Simulation summary

formula; space group; system; theory; remark; result
first transition state in the aqueous cleavage of the Hf-O bond of Hf(OH)3-OTi(OH)3 (a cluster model of doped or mixed HfO2) by HF; -; "3 further explicit waters, etchant at 1 mol/L, a path on which the metal first binds the new group; at this point: Hf-F forms"; ωB97M-V/SMD//B3LYP-D4; -; "Hf-O Wiberg bond order (bond to the leaving group) 0.62; IAO net charge q(Hf) of the central atom 1.73 e; intrinsic atomic orbital (IAO) charge of the departing oxygen -0.77 e; Wiberg bond index of the forming Hf–F bond 0.12"
gaseous tetracarbonylnickel (Ni(CO)4); -; "O atom (bonded to C; one of 4 alike), isolated molecule"; r2SCAN ΔSCF on r2SCAN+rVV10 geometries; its lab check passed, but lacked some of these elements; "O 1s ionization potential (IP, relative to vacuum, aligned to one experimental line) 540.29 eV; O 1s core-level shift with respect to O bound to 2 H atoms in gaseous H2O 0.39 eV; O 1s binding-energy shift excluding final-state relaxation, relative to O coordinated to 2 H in gaseous H2O 2.55 eV; O 1s core-level shift minus its initial-state part, relative to O bonded to 2 H in gas-phase H2O -2.16 eV"
gas-phase dissociative ionization e⁻ + SeHPh → SePh⁺ + H + 2 e⁻; -; -; B2GP-PLYP-D3(BJ)//ωB97X-D3(BJ); not checked against measurements; thermochemical threshold at 0 K 11.19 eV
Mo(C2H5)F* → MoF* + C2H5* on Mo(110); -; -; rev-vdW-DF2; this method missed its lab check; activation energy from the adsorbed reactant 0.58 eV
rutile tin(IV) oxide; P42/mnm; Mo_Sn defect, net charge +2 e; r²SCAN; -; "O Bader charge averaged over 4 atoms located 1.9 Å from the center of the defect -1.15 e; O Bader charge averaged over 2 atoms located 2.0 Å from the center of the defect -1.18 e; Sn Bader charge averaged over 2 atoms located 3.2 Å from the center of the defect 2.57 e; O Bader charge averaged over 4 atoms located 3.6 Å from the center of the defect -1.27 e; Sn Bader charge averaged over 3 atoms located 3.7 Å from the center of the defect 2.58 e"
amorphous InGaZnO_x (In/Ga/Zn molar ratio 3/2/1); -; "O atom (bonded to 2 Ga and 1 Zn; 2.49 Å from the defect) at an O vacancy holding two H (charge 0; as two H on metals; the missing O was bonded to 2 In, 1 Ga and 1 Zn; nearest metals Zn at 1.9 Å, Ga at 2.1 Å, In at 2.5 Å, In at 3.1 Å and In at 3.6 Å)"; r²SCAN; "such values missed their lab check; a learned potential made the glass"; "C_Q (e²qQ/h) of ¹⁷O 3.91 MHz; electric field gradient asymmetry parameter 0.33"
amorphous InGaZnO4 (cooled at 270 K/ps); -; "In atom (bonded to 6 O; 3.80 Å from the defect) at an O vacancy (charge 0; the missing O was bonded to 1 In, 2 Ga and 1 Zn; nearest metals In at 1.2 Å, Ga at 1.7 Å, Ga at 2.3 Å, Zn at 2.6 Å and In at 3.6 Å)"; HSE06 on r2SCAN geometries; "such values missed their lab check, which had only other elements; a learned potential made the glass"; ¹¹⁵In nuclear quadrupole coupling constant (C_Q) -204 MHz
reaction Rh(acac)3* → Rh(CH3C(O)CHC(CH2)O)(acac)2* + H* on Rh(111) precovered with 2.5 CH3 per nm²; -; 1.57 nm² cell, acac: acetylacetonate; harmonic transition-state theory on rev-vdW-DF2; "this method missed its lab check on clean surfaces' barriers; the search may have missed a lower arrangement of the layer; may be too fast, as any rise to the separated fragments isn't counted"; "200 °C forward rate constant, log10(k/s⁻¹) 10.4; 300 °C forward rate constant, log10(k/s⁻¹) 11.0; 400 °C forward rate constant, log10(k/s⁻¹) 11.4"
Cl-terminated Si(111) (one Cl per top Si atom) with 1.7 Cl per nm² additionally adsorbed; -; 1.15 nm² surface cell; r2SCAN+rVV10; a rebuilt layer, which a real surface needn't reach; "mean Bader charge before modification of surface Si bonded to 1 Cl of the added atoms -0.01 e; pre-modification average Si–Si back-bond distance (bonds that remain unbroken) at surface Si sites that bind 1 added Cl 2.354 Å; mean interatomic distance along intact Si–Si back bonds in the modified surface, for surface Si binding 1 added Cl 2.321 Å"
an isolated pair of neutral Zr and Nb atoms; -; lowest electronic state found, head-on collision, by centre-of-mass energy; scalar-relativistic MP2; "not checked against measurements; far from CCSD(T), as second order isn't enough"; "apsis of the collision at 1 eV 1.641 Å; apsis of the collision at 3 eV 1.603 Å; apsis of the collision at 10 eV 1.507 Å"
a free-standing (101) film of 8 cation layers cut from polar orthorhombic (Pca21) HfO2; -; polar axis c, with 3 H2O taken up on each face and 1 × (H⁺ taken off on the positive face and H⁺ added on the negative face) per 36 Å² cell; r2SCAN on r2SCAN+rVV10 geometries; "not checked against measurements; some molecules are loosely bound and turn easily; sensitive to the arrangement of H"; vacuum level difference between the polar faces (positive minus negative) 0.99 eV
amorphous InGaZnO_x (In/Ga/Zn molar ratio 2/1/2); -; "In atom (bonded to 5 O; to 6 O without the defect; 3.75 Å from the defect) at an O vacancy holding two H (charge 0; as two H on metals; the missing O was bonded to 2 In, 1 Ga and 1 Zn; nearest metals Zn at 1.9 Å, In at 2.2 Å, Ga at 2.3 Å, In at 2.6 Å and Zn at 3.1 Å)"; r²SCAN; "not checked against measurements; a learned potential made the glass; includes a lasting rearrangement of the glass; with the core hole its sign may differ"; "initial-state In 1s binding energy relative to the average for indium in the defect-free film 0.71 eV; initial-state indium 1s core-electron binding energy minus that of the same atom without the defect 0.20 eV"
PdNb2S6; C2/m; relaxed using the r2SCAN functional, b the shortest axis and a the longest; LAK + Boltzmann transport with a constant mean free path; "the same calculation in r2SCAN missed its lab check; without dispersion, so weakly bound layers or chains may lie too far apart; its Fermi surface is small, so slight doping could change this greatly; it has a gap, or nearly one, in some functional, so may be no metal; the mean Hall coefficient's sign depends on the scattering that is assumed; so anisotropic that a polycrystal's value can lie far from the mean; numerically unsure, as it hardly conducts in one direction"; ordinary RH at 295 K (low-field limit, directional average, negative if electron-like) 145 ×10⁻¹⁰ m³/C
amorphous carbon hydrogenated to 36 at.% H (model composition C96H54); -; one H2O molecule; PBE0-D3(BJ) on r2SCAN+rVV10 geometries; "not checked against measurements; the glass is a bond-switching model; for the intact gas, which may also react with the glass"; incorporation energy at the lowest-energy site (relative to the isolated gas species, negative if bound, median of 5 supercells) -0.47 eV
a bilayer of α-In2Se3 (fourfold side down) sliding from AbBcA BcCaB to AbBcA CaAbC stacking; -; sites lettered from the bottom, anions in capitals; DFT-LDA; "not checked against measurements; rough, as the gap is nearly or fully closed; a layer's own planes slip at some shifts, so it may keep its form only by symmetry; the LDA lacks long-range dispersion"; interlayer binding energy (in AbBcA BcCaB stacking) 11.90 meV/Å²
cyclo[C(C(CH)(CH3))CHCHC(CH2)CHCH](ads) + O(ads) → cyclo[C(C(C)(CH3))CHCHC(CH2)CHCH](ads) + OH(ads) on Ru(10-11); -; -; optB88-vdW//rev-vdW-DF2; the same calculation in rev-vdW-DF2 missed its lab check; barrier height from the separately adsorbed reactants 1.48 eV
neutral K atom interacting with a neutral Rb atom in vacuum; -; different orbitals for different spins, lowest state found; scalar-relativistic r2SCAN; -; "mean-square total spin ⟨S²⟩ at a distance of 0.6 Å 0.00; mean-square total spin ⟨S²⟩ at a distance of 0.7 Å 0.00; mean-square total spin ⟨S²⟩ at a distance of 0.8 Å 0.00; mean-square total spin ⟨S²⟩ at a distance of 0.9 Å 0.00; mean-square total spin ⟨S²⟩ at a distance of 1 Å 6.00; mean-square total spin ⟨S²⟩ at a distance of 1.1 Å 6.00"
diamond-cubic Ge; Fd-3m; In on Ge's site, charge -1, no free-carrier scattering, 1e20 defects/cm³; HSE06 (partly with r2SCAN force constants) + T-matrix and Boltzmann transport; the same calculation in r2SCAN missed its lab check on dopants that give free carriers; "mean rate of pure mass-difference scattering of phonons by defects at 0.5 THz 0.0036 ns⁻¹; mean rate of pure mass-difference scattering of phonons by defects at 1 THz 0.071 ns⁻¹; mean rate of pure mass-difference scattering of phonons by defects at 1.5 THz 0.59 ns⁻¹; mean rate of pure mass-difference scattering of phonons by defects at 2 THz 6.3 ns⁻¹; mean rate of pure mass-difference scattering of phonons by defects at 3 THz 7.2 ns⁻¹; mean rate of pure mass-difference scattering of phonons by defects at 4 THz 3.0 ns⁻¹"
Ga on Te's site in free-standing monolayer GaTe; -; -; HSE; such sites, shapes and spins missed their lab check; "net spin polarization N_↑ − N_↓ in the +2 charge state 1 Bohr magnetons; net spin polarization N_↑ − N_↓ in the 0 charge state 1 Bohr magnetons; net spin polarization N_↑ − N_↓ in the -1 charge state 0.0 Bohr magnetons"
α-quartz SiO2; P3221; P on Si's site next to interstitial O, charge 0, spin 1/2, about C2 symmetry, nucleus: P with 5 O at 1.57 to 1.65 Å, part of the defect, 1.57 Å from the atom with the most spin; r2SCAN on HSE06 geometries; -; local spin population from Voronoi analysis -0.023 electrons
the reaction CH3CH(CH3)N* → CH3C(CH3)N* + H* on Cu(111); -; -; optB88-vdW//rev-vdW-DF2; not checked against measurements; ΔE_rxn (species adsorbed separately) 0.02 eV
fragmentation of surface-bound Mo(NH)F3 into surface-bound MoF3 and NH on the (001) face of beta-Mo2N terminated by molybdenum and nitrogen; -; -; harmonic transition-state theory on optB88-vdW//rev-vdW-DF2; the same calculation in rev-vdW-DF2 missed its lab check on barriers; "200 °C forward rate constant, log10(k/s⁻¹) -3.8; 300 °C forward rate constant, log10(k/s⁻¹) -0.9; 400 °C forward rate constant, log10(k/s⁻¹) 1.2; lg(k_rev/s⁻¹) at 300 °C, site-normalised, unit coverages 4.0"
EtOH adsorbed on bare bixbyite Y2O3(111); -; coverage 0.52 per nm², reacted: split into C2H5O (on Y) and H (on O), 1 O-H bond opened; rev-vdW-DF2//r2SCAN+rVV10; other products may be lower; energy change on reactive adsorption of the gas-phase molecule (negative if exothermic) -2.34 eV
the aqueous cleavage of the Si-Si bond of SiF-Si under the dimer of a nine-atom cage cut from Si(100) and capped with H (a cluster model of silicon) by OH⁻; -; 3 further explicit waters, etchant at 1 mol/L, associative path; r2SCAN-D4/SMD//B3LYP-D4; this method missed its lab check; "ΔG(separated reactants → reactant complex) at 25 °C 32.4 kJ/mol; Gibbs free energy of the first transition state (Si-O bond formation and H transfer) relative to the separated reactants at 25 °C 33.2 kJ/mol; Gibbs free energy of the first intermediate (adduct) relative to the separated reactants at 25 °C -22.7 kJ/mol; ΔG(separated reactants → TS2) for Si–Si bond cleavage at 25 °C 3.1 kJ/mol; Gibbs energy of the 2nd intermediate with respect to the infinitely separated reactants at 25 °C (bond ruptured, new group attached to the centre) -11.9 kJ/mol; Gibbs energy ΔG of transition state 3 (hydrogen transfer step) with respect to infinitely separated reactants at 25 °C -11.2 kJ/mol"
the gas-phase reaction HfCpCl3 + Si(OH)(OSiH3)3 → Hf(OSi(OSiH3)3)Cl3 + CpH; -; "second reactant: a molecular model of a lone silanol; surface modeled: silica"; PBE0-D3(BJ)//ωB97X-D3(BJ); not checked against measurements; enthalpy change of the reaction at 298 K 9.0 kJ/mol
gas-phase dissociation Ta(NEtMe)2 → Ta(NEtMe) + NEtMe; -; -; ωB97M-V//ωB97X-D3(BJ); not checked against measurements; bond strength (BDE, 0 K) 3.92 eV
neutral Ne atom interacting with a neutral S atom in vacuum; -; different orbitals for different spins, lowest state found; scalar-relativistic r2SCAN; -; "mean-square total spin ⟨S²⟩ at a distance of 0.35 Å 2.00; mean-square total spin ⟨S²⟩ at a distance of 0.4 Å 2.00; mean-square total spin ⟨S²⟩ at a distance of 0.45 Å 2.00; mean-square total spin ⟨S²⟩ at a distance of 0.5 Å 0.31; mean-square total spin ⟨S²⟩ at a distance of 0.6 Å 0.00; mean-square total spin ⟨S²⟩ at a distance of 0.7 Å 0.00"
Si3N4(0001) (β phase, NH2: 6.0 nm⁻², NH: 6.0 nm⁻²); -; "C atom (bonded to H, O and 2 C; one of 4 alike) of intact adsorbed Ti(OiPr)4, coverage = 0.67/nm2"; PBEsol ΔSCF on r2SCAN+rVV10 geometries; its lab check passed, but had no case like this; C 1s core-electron binding energy (CEBE) from the adsorbate-free substrate's vacuum level on a scale anchored to one measured line 290.44 eV
rutile MgF2; P42/mnm; interstitial P; HSE; "a lower state may be missing; a further charge may be stable; this method missed its lab check"; "most positive stable charge state 5 e; lowest stable charge state q -3 e"
solid Mo(C4H6F3O)4O (C4H6F3O has SMILES CC(C)([O-])C(F)(F)F); -; molecular crystal, space group P-1, hypothetical packing copied from the W analogue; rev-vdW-DF2; "this method missed its lab check on differences between like compounds; probably too high, as the crystal has no thermal expansion or disorder; a very soft mode may overstate the entropy and pressure"; ΔS_sub(298 K, 1 bar) 243 J/(mol K)
RhH(PF3)* -> Rh(PF3)* + H* on RhSi(011) with the MnP structure, Si-terminated, in the b < a < c setting; -; -; rev-vdW-DF2; this method puts whole depositions too far uphill; ΔE_rxn (species adsorbed separately) 0.18 eV
WC (tungsten monocarbide); P-6m2; structure type WC, shear plane (0001), shear direction [1-100], other σij = 0; r²SCAN; -; "deformation energy (1.4% strain in shear) 2.0 meV/atom; deformation energy (3.5% strain in shear) 12.6 meV/atom; deformation energy (7% strain in shear) 49.6 meV/atom; deformation energy (10.5% strain in shear) 108.7 meV/atom; deformation energy (12.2% strain in shear) 144.8 meV/atom; deformation energy (14% strain in shear) 184.0 meV/atom"